{"compound": "Ir7 Ni1", "space_group": "I4/mmm", "method": "MACE-MPA-0 (machine-learned potential)", "incompressibility [GPa]": 389}
{"compound": "Ti15Cd6Bi2As", "space_group": "Fmmm", "method": "PET-MAD-S 1.6 (machine-learned potential)", "incompressibility [GPa]": 100}